Calculated properties

With DFT-r2SCAN, we obtain for Ti2Si5C7 (R3m) (under biaxial strain of -0.75% in the (0001) plane) a harmonic mean of the directional hole effective masses of 0.851 m_0, an energy difference ΔE with respect to the unstrained lattice of 2.009 meV atom⁻¹ and an average in-plane stress (tensile positive) of -3.788 GPa.